When an ordered monolayer of the carboxylic acid C3H6O2 (R-COOH → RCOO* + ½ H2, R = ethyl) on Co(0001) (clean surface) (surface density 4.76 molecules per nm², 1 in each cell) is calculated with BEEF-vdW on rev-vdW-DF2 geometries (remark: not checked against measurements), the reaction energy per molecule relative to the uncoated surface and gas-phase molecules (negative = favorable) is -0.85 eV and the work function of the bare surface is 5.14 eV.